DFT results

Calculations on a surface Zn atom (bonded to 3 O, and to Cl of the adsorbate; 1.4 Å below the adsorbate-free surface's top heavy atom) beside intact adsorbed MoO2Cl2 on hydroxylated wurtzite ZnO(0001) (5.6 bridging OH/nm²) (adsorbed at a surface density of 0.92 × 10¹⁴ per cm²) with HSE06 ΔSCF on r²SCAN+rVV10 geometries (remark: its lab check passed, but had no case like this; the slab has an unscreened polarization field; partly dissociated, with a bond stretched by over 18%; the slab's own field lowers the top's lines by roughly 0.2 eV against the substrate's; a bond of the surface opens) yield a core-level Zn 2p3/2 binding-energy shift (relative to the substrate's own line) of 0.77 eV.
Calculations on acetylacetone dissociation (Hacac* → acac* + H*) on Pt(111) (Hacac: acetylacetone (enol), acac: acetylacetonate) with harmonic transition-state theory on RPBE//rev-vdW-DF2 (remark: the reactant is unbound in this method, so this means little) yield a log10 of the forward rate constant in s⁻¹ (200 °C) of 11.1, a log10 of the forward rate constant in s⁻¹ (300 °C) of 11.7 and a log10 of the forward rate constant in s⁻¹ (400 °C) of 12.1.